Calculations on a neutral Ga vacancy in La3Zn2Ga (Cmmm) (24-atom cell) with r2SCAN+SOC yield a density of states within about 0.4 eV of the Fermi level of 0.943 states/eV per atom.

With PET-OMat-S (machine-learned potential), we obtain for Co2Fe8Si (C2/m, #12) a shear modulus (Hill average) of 82.49 GPa, a Young's modulus (Hill average) of 211.4 GPa, a Poisson's ratio (Hill average) of 0.281, a longitudinal speed of sound in a polycrystal of 5.861 km/s, a transverse speed of sound in a polycrystal of 3.233 km/s and an elastic Debye temperature of 477.5 K.